hybrid DFT (HSE06) predicts that amorphous In-Ga-Zn oxide (In:Ga:Zn = 4:1:1) (remark: a learned potential made the glass) has a share of the lowest empty state on In of 37 %, a share of the lowest empty state on Ga of 5 %, a share of the lowest empty state on Zn of 6 % and a share of the lowest empty state on O of 52 %.

r²SCAN + one-dimensional multiphonon theory with HSE06 coupling gives a vacancy on the O sublattice (V_O) in sinoite (disilicon dinitride oxide) (total magnetization (μB): 1 for q = +1, 0 for q = 0) (remark: one charge is never the lowest (negative U); from an extrapolated curve; such values missed their lab check badly, and real capture can be far faster) a direct multiphonon capture cross-section at 300 K (hole capture at charge 0) of 1.9e-16 cm².

ωB97X-D3(BJ) gives gaseous OsF2⁻ (quartet, anion of: osmium difluoride) a harmonic wavenumber (mode 1 of 4 in ascending order) of 164 cm-1, a harmonic wavenumber (mode 2 of 4 in ascending order) of 165 cm-1, a harmonic wavenumber (mode 3 of 4 in ascending order) of 562 cm-1 and a harmonic wavenumber (mode 4 of 4 in ascending order) of 575 cm-1.

r²SCAN+rVV10 gives the reaction CH3* + H* → CH4(g) (recombinative desorption) at the two atoms of the upper terrace's last dimer (Ge-CH3 and Ge-H) on otherwise clean Si(001)-(2×1) with rebonded SB step edges (lateral cell area of 4.73 nm²) (remark: this method missed its lab check on barriers; a higher saddle may lie on the way; a structure isn't fully relaxed; other bonds change too; the steps were kept buckled, though a level form with spins is lower in some methods; the surface rearranged as it relaxed) a reverse barrier (from the adsorbed products) of 1.45 eV.

PBEsol at r²SCAN's lattice predicts that C substituting for O next to Ca substituting for Al (C_O–Ca_Al) in sapphire (alumina) (charge +1, C1 symmetry, local vibrational mode: the highest of 2) (remark: its lab check passed, but had no case like this) has a harmonic wavenumber (80-site cell, one k-point) of 961 cm-1.

CCSD(T)//ωB97X-D3(BJ) predicts that the gas-phase ion-pair dissociation e⁻ + PH₂ → PH⁺ + H⁻ + e⁻ (remark: not checked against measurements) has a thermochemical threshold energy at 0 K of 12.65 eV.

LAK on r²SCAN geometries gives an O atom (bonded to 3 Ga; 2.87 Å from the defect) at interstitial H (charge -1; as a hydroxyl; nearest metals Zn at 2.4 Å, Zn at 2.4 Å, Ga at 2.5 Å, In at 2.9 Å and Ga at 2.9 Å) in InGaZnO₄ (amorphous, low density, 5.53 g/cm³) (remark: such values missed their lab check; a learned potential made the glass; metals trap two of the electrons, and in HSE06 such forms are almost never as stable as charge +1; includes a lasting rearrangement of the glass) a quadrupole coupling C_Q of ¹⁷O of 5.34 MHz.

scalar-relativistic r²SCAN gives the isolated neutral Mn–Rh diatomic system (most stable electronic state found) an energy of the next electron configuration found above the lowest (1.3 Å apart) of 0.10 eV, an energy of the next electron configuration found above the lowest (1.4 Å apart) of 0.11 eV, an energy of the next electron configuration found above the lowest (1.5 Å apart) of 0.36 eV, an energy of the next electron configuration found above the lowest (1.6 Å apart) of 0.68 eV, an energy of the next electron configuration found above the lowest (1.8 Å apart) of 0.61 eV and an energy of the next electron configuration found above the lowest (2 Å apart) of 0.14 eV.

RPBE + harmonic transition-state theory on rescaled rev-vdW-DF2 geometries and vibrations predicts that nitrogen ingress at the (111) face of iridium (most weakly bound N adatom at a coverage of 5.2 atoms/nm² (3 per cell), the rest remaining adsorbed, from its most stable surface site to its most stable subsurface site within 2.15 Å of the surface) (remark: not checked against measurements; metastable, as a structure with two adatoms bonded lies lower) has a log10 of the rate constant in s⁻¹ (200 °C) of -11.5, a log10 of the rate constant in s⁻¹ (300 °C) of -7.3 and a log10 of the rate constant in s⁻¹ (400 °C) of -4.3.

HSE06 on r²SCAN geometries predicts that an O atom (bonded to 3 In and 1 Zn; 3.06 Å from the defect) at an O vacancy holding one H (charge -1; as H on metal; the missing O was bonded to 2 In and 1 Ga; nearest metals In at 2.0 Å, In at 2.3 Å, Ga at 2.4 Å, Ga at 3.0 Å and Zn at 3.5 Å) in amorphous In-Ga-Zn oxide (In:Ga:Zn = 3:1:2) (remark: such values missed their lab check; a learned potential made the glass; metals trap two of the electrons, and in HSE06 such forms are almost never as stable as charge +1) has a quadrupole coupling C_Q of ¹⁷O of -2.65 MHz.

DFT (r2SCAN) gives an extra O atom in amorphous W2N (in one cell, at the highest saddle of the easiest endless path, with nearby atoms W 1.96, W 2.03, W 2.05 Å away) (remark: a learned potential made the glass; no mode is imaginary here, as the unstable one also moves the host) a vibrational frequency of O in the fixed host (lowest of three modes) of 345 cm⁻¹, a vibrational frequency of O in the fixed host (middle of three modes) of 421 cm⁻¹ and a vibrational frequency of O in the fixed host (highest of three modes) of 682 cm⁻¹.

harmonic transition-state theory on rev-vdW-DF2 gives the elementary step CH₃CH₂CH* → CH₃CH₂C* + H* at the Ni/Si-terminated (111) surface of NiSi (remark: this method missed its lab check on barriers) a log10 of the forward rate constant in s⁻¹ (200 °C) of 2.6, a log10 of the forward rate constant in s⁻¹ (300 °C) of 4.5, a log10 of the forward rate constant in s⁻¹ (400 °C) of 5.9 and a log10 of the backward rate constant in s⁻¹ (300 °C, per site at unit coverages) of 3.6.

r²SCAN+rVV10 predicts that MoCl₅ adsorbed on the clean Si-Co-Si-terminated CoSi₂(111) surface (molecular adsorption, coverage 0.91 nm⁻²) (remark: not checked against measurements; at best metastable, as a reacted form is lower in r2SCAN+rVV10) has an adsorption energy (negative if bound) of -3.39 eV.

HSE06 (relaxed in HSE06) + transition-state theory with r²SCAN prefactors gives interstitial H in amorphous In-Ga-Zn oxide (In:Ga:Zn = 4:2:3) (mean over samples) (remark: a learned potential made the glass; the activation energy is too high, to judge by measurements) a log10 of the defect's diffusivity in cm²/s (charge +1, at 100 °C) of -20.1, a log10 of the defect's diffusivity in cm²/s (charge +1, at 200 °C) of -15.9, a log10 of the defect's diffusivity in cm²/s (charge +1, at 300 °C) of -13.2 and a log10 of the defect's diffusivity in cm²/s (charge +1, at 400 °C) of -11.4.

RPBE//r²SCAN+rVV10 predicts that the reaction Si2H6(g) → SiH3* + SiH3* (dissociative adsorption; SiH3 goes to the P atom and SiH3 to the In atom) at the two atoms of one dimer (bare In and bare P) on mixed-dimer (2×4) reconstruction of clean InP(001) (lateral cell area of 2.77 nm²) (remark: not checked against measurements) has an adsorption energy before reaction (negative if bound) of 0.15 eV and a reaction energy (from the separated reactants to the product) of 0.48 eV.

rev-vdW-DF2//r²SCAN+rVV10 predicts that the reaction [C6H6N]* + Ru(cymene)(chd) → [C6H6N]Ru(cymene)* + chd (Ru(cymene)(chd) = (1,3-cyclohexadiene)(p-cymene)ruthenium) at a full inhibitor layer of aniline (bound by aniline → C6H6N* + ½ H2; 1.9 per nm²), less one molecule per cell, on Ru(0001) (clean surface) (slab cell with a surface area of 1.57 nm²) (remark: not checked against measurements) has a reaction energy (from the separated reactants to the adsorbed products) of -1.33 eV.

rev-vdW-DF2 with HSE06 band edges predicts that Br substituting for Si (Br_Si) in FeSi-type ruthenium monosilicide (P2₁3, cubic) (using elemental reference phases for the atomic chemical potentials) (remark: an unsure finite-size correction; not checked against measurements) has a formation energy with Fermi level in mid gap of 4.89 eV and a most stable charge with Fermi level in mid gap of 1 e.

DFT-PBEsol gives the tetragonal polymorph of HfO₂ (P42/nmc) with 6.25% of its cation sites taken by Al and 6.25% by Nb (0 GPa, Hf₂₈Al₂Nb₂O₆₄ quasirandom supercell, single configuration) (remark: the same calculation in r2SCAN+rVV10 missed its lab check; the tetragonal cell is distorted, and is tetragonal only on average) an energy relative to the polar Pca21 phase of 24.3 meV per formula unit.

r²SCAN+rVV10 gives polar o-Hf₀.₅Zr₀.₅O₂ with 6.25% of the cations replaced by Y and 1.56% of the O sites left vacant as compensation (biaxially strained (+1%) (001) film, one Hf₁₅Zr₁₅Y₂O₆₃ special quasi-random supercell, monodomain state, direction 1 the long axis and direction 3 the polar axis, with P measured from fluorite) (remark: not checked against measurements) an elastic constant C11 of 328 GPa, an elastic constant C22 of 375 GPa, an elastic constant C33 of 363 GPa, an elastic constant C23 of 118 GPa, an elastic constant C13 of 99 GPa and an elastic constant C12 of 120 GPa.

PBE0-D3(BJ)//ωB97X-D3(BJ) gives the gas-phase ion-pair formation e⁻ + SiS2 → SiS⁺ + S⁻ + e⁻ (remark: not checked against measurements) a thermochemical threshold energy at 0 K of 11.77 eV.

r²SCAN+rVV10 predicts that MoCl5 adsorbed on a full inhibitor layer of (dimethylamino)trimethylsilane (bound by SiMe3(NMe2) + H* → SiC3H9* + C2H7N; 2.0 per nm²), less one molecule per cell, on β-Si₃N₄(0001) surface with OH and NH densities of 6.0 and 6.0 nm⁻², respectively (slab cell with a surface area of 1.50 nm²) (remark: not checked against measurements; the slab has a lower form) has a molecular adsorption energy (negative if bound) of -1.37 eV.

BEEF-vdW on rev-vdW-DF2 geometries gives an ordered monolayer of the phosphonic acid C10H6F17O3P (R-PO(OH)2 → RPO3H* + H*, R = 1H,1H,2H,2H-perfluorodecyl, H* on a surface anion) on bare anatase TiO₂(101) slab (molecular coverage 3.45 nm⁻², 2 per periodic cell) (remark: not checked against measurements) a reaction energy per molecule (from the uncoated surface and the gas, negative if favourable) of -2.55 eV.

PBE0-D3(BJ)/SMD//B3LYP-D4 predicts that the aqueous cleavage of the Zr-O bond of Zr(OH)3-OZr(OH)3 (a cluster model of ZrO2) by HBr (3 further explicit waters, etchant at 1 mol/L, its parts already together, a path on which the metal first binds the new group) (remark: this method missed its lab check; the change with temperature is unreliable; the metal has fewer neighbors than in many solids, so may react far more easily than its film; the metal may hold too few waters; ωB97M-V's barriers on metals are below measured ones; forms with a further bridge, which can be much lower, were left out) has a log10 of the Eyring rate per bond in s⁻¹ (80 °C, 1 mol/L of preassociated etchant) of 6.2.

LAK on r²SCAN geometries gives an O vacancy (charge +1; the missing O was bonded to 1 Ga and 3 Zn; nearest metals Zn at 1.7 Å, Zn at 1.9 Å, Zn at 2.2 Å, Zn at 2.9 Å and Ga at 2.9 Å) in amorphous In-Ga-Zn oxide (In:Ga:Zn = 1:3:6) (remark: not checked against measurements; a learned potential made the glass; this form is never the stable one in HSE06) a standard deviation of the whole ESR pattern from In, Ga and H hyperfine splittings of 3.5 mT, a standard deviation of the whole ESR pattern from In, Ga and H hyperfine splittings (without the nucleus that adds most) of 3.1 mT and a participation ratio of the spin (as a share of a cell of about 150 atoms) of 0.083.

transition-state theory on optB88-vdW//r²SCAN+rVV10 predicts that the reaction WF6 → WF6* (between the inhibitors) at a full inhibitor layer of butanethiol (bound by BuSH → C4H9S* + ½ H2; 5.6 per nm²), less one molecule per cell, on bare TiN(100) (1.78 nm² cell, gas at 10 Pa) (remark: not checked against measurements; from a constrained structure, not a true saddle; the inhibitors move aside, over an unknown barrier; the reference layer relaxed to a lower form; the top may be a constrained point on the way into the layer; with estimated vibrations) has a Arrhenius activation energy of the reaction from the adsorbed state (400 °C) of 0.24 eV, a log10 of the rate constant of the reaction from the adsorbed state in s⁻¹ (400 °C) of 10.4, a log10 of the reverse rate constant in s⁻¹ (400 °C) of 5.7 and a log10 of the forward rate per site in s⁻¹, ignoring the reverse reaction (400 °C) of 3.0.

RPBE on rescaled r²SCAN geometries gives a free-standing 1.19 nm thick (001) film of PtSi (Pnma) (16 atomic layers, both faces Si-terminated and cut 0.66 Å above the next Pt layer, 300 K, current along [100]) (remark: not checked against measurements) a ballistic conductance per width (Fermi level shifted by -0.2 eV) of 5.01 G₀/nm, a ballistic conductance per width (Fermi level shifted by -0.1 eV) of 4.42 G₀/nm, a ballistic conductance per width (Fermi level shifted by +0.1 eV) of 4.67 G₀/nm and a ballistic conductance per width (Fermi level shifted by +0.2 eV) of 6.23 G₀/nm.

hybrid DFT (HSE06) gives S substituting for O (S_O) in monoclinic hafnium oxide (P2₁/c, monoclinic) (oxygen site having 3 hafnium neighbours, mean distance 2.08 Å, excess of spin-up over spin-down worth 0 μB at charge +6 and 1 μB at charge +5, charge +6 relaxed to a metastable form) (remark: it has rearranged away from the named sites; the same atoms are lower as another defect; one charge is never the lowest (negative U); an unsure charge correction; one vibration describes it poorly; the host also self-traps holes; such barriers missed their lab check, and real ones can be far lower) a classical capture barrier from the configuration-coordinate curves (hole capture at charge +5) of 0.38 eV and a Marcus capture barrier (hole capture at charge +5) of 0.20 eV.

r²SCAN+rVV10 predicts that adsorbed SiHCl₃ on unpassivated Si(100) with a p(2×2) buckled-dimer reconstruction (molecular adsorption, coverage 0.85 nm⁻²) (remark: at best metastable, as a reacted form is lower in r2SCAN+rVV10) has a net Bader charge on the adsorbate of -0.02 e and a vacuum level shift on adsorption of -0.28 eV.

transition-state theory on r²SCAN+rVV10 gives the reaction Si-O + HF → Si-F + H-O of one molecule with one Si-O bond in a-SiO₂ with OH:Si = 1:6 (Si₃₆O₇₅H₆ cell) (scission of a representative 1.62 Å bond, with 4 O around the attacked silicon and 2 Si subtending 131° at the leaving oxygen) (remark: not checked against measurements; the glass is a bond-switching model; may be several orders of magnitude too high; the attacked bond doesn't fully break; no tunnelling or back reaction) a log10 of the rate constant in s⁻¹ (once the molecule is beside the bond, 25 °C) of 1.8 and a log10 of the rate per bond in s⁻¹ (in equilibrium with the gas at 1 bar, 25 °C) of -9.5.

ωB97M-V//ωB97X-D3(BJ) gives the gas-phase dissociative ionization e⁻ + AlMe(NHtBu) → AlMe + NHtBu⁺ (rearranged) + 2 e⁻ (remark: not checked against measurements) a thermochemical threshold energy at 0 K of 7.46 eV.

r²SCAN+rVV10 gives polar o-ZrO₂ co-doped on the cation sublattice with La (6.25%) and Nb (6.25%) ((001) layer biaxially strained by +2%, one Zr₂₈La₂Nb₂O₆₄ quasirandom cell, no configurational averaging) a volume per cation site of 35.51 Å³, a mean polar displacement of the anions from their fluorite sites of 0.243 Å and a mean in-plane stress (positive if tensile) of 7.0 GPa.

RPBE + a Boltzmann size-effect model gives CrB-type CaSi (Cmcm) (averaged over orientations, single crystal with fully diffuse surfaces) (remark: not checked against measurements; its bulk resistivity comes from a calculation that missed its lab check) a square-wire resistivity at 295 K (5 nm wide) of 110 μΩ cm, a square-wire resistivity at 295 K (10 nm wide) of 75.3 μΩ cm, a square-wire resistivity at 295 K (20 nm wide) of 57.9 μΩ cm and a square-wire resistivity at 295 K (50 nm wide) of 47.7 μΩ cm.